Simulation summary

compound	symmetry	system	theory	remark	density of states within about 0.4 eV of the Fermi level [states/eV per atom]
intermetallic Sr<sub>2</sub>PtPd<sub>3</sub>Ga<sub>4</sub>	P-4m2	point defect Pb<sub>Ga</sub> (site 1 of 3), on 1 of 16 sublattice sites	DFT-r2SCAN	-	0.473
intermetallic Ca<sub>2</sub>RhPt<sub>3</sub>Sn<sub>4</sub>	P-4m2	point defect Pt<sub>Sn</sub><sup>0</sup> (site 2 of 3), cell size N<sub>atoms</sub> = 30	DFT-PBEsol	-	0.500
Sc3Zn2In	P4/mmm	-	DFT-PBEsol	-	0.752
tin germanide SnGe	P-4m2	point defect Sb<sub>Sn</sub> (site 1 of 2), on 1 of 16 sublattice sites	MS-PBEl	-	0.155
intermetallic WAl<sub>5</sub>	P6<sub>3</sub>22	-	DFT-r2SCAN	-	0.175
lead tin mercury telluride PbSn<sub>2</sub>HgTe<sub>4</sub>	Pmmm	point defect Cu<sub>Sn</sub>, on 1 of 8 sublattice sites	DFT-r2SCAN	-	0.320
Ca3Cu2Ni2As4	P-3m1	La substituting for Ca (next to 6 As and 6 Cu), 1 in 9	r2SCAN+rVV10	-	0.363
lanthanum palladium germanide La<sub>3</sub>Pd<sub>4</sub>Ge<sub>4</sub>	C2/m	point defect Ga<sub>Ge</sub> (5-fold site), on 1 of 12 sublattice sites	DFT-r2SCAN	-	0.606
sodium gold germanide NaAuGe	Imm2	-	r2SCAN+SOC	-	0.279
intermetallic Pd<sub>2</sub>Au	I4/mmm	-	DFT-PBEsol	-	1.238
intermetallic Au<sub>4</sub>AgCu<sub>2</sub>	Pbam	point defect Pd<sub>Au</sub> (12-fold site), on 1 of 16 sublattice sites	MS-PBEl	-	0.321
Al<sub>4</sub>C<sub>7</sub>PTi<sub>12</sub>	P-6m2	widely separated impurity pair	DFT (LDA)	-	0.354
Pt2InGa3	Pn-3m	-	DFT-r2SCAN	doubtful	0.331
Hf4GaAlN2	P-6m2	neutral Ga-on-Al antisite, 32-atom cell	DFT-r2SCAN	-	0.311
intermetallic YNiSn	P31m	point defect V<sub>Ni</sub><sup>0</sup> (next to 6 Sn and 3 Y), cell size N<sub>atoms</sub> = 27	v2-sregTM	-	0.527
intermetallic Pd<sub>2</sub>Bi	Cmc2<sub>1</sub>	-	HISS	-	0.246